Calculated properties

Calculations on Al_Ti in the TiN(111)/a-HfO2/TiN(111) stack with 5.2 excess O per nm² (outermost electrode layer at interface 1, site coordinated by 3 N + 3 O, 8.6×10¹³ cm⁻²) with hybrid DFT (HSE06) (remark: one site in one model; run without spin; only its sign was checked against measurements) yield an electron Schottky barrier shift (positive if the effective work function rises) of -0.03 eV.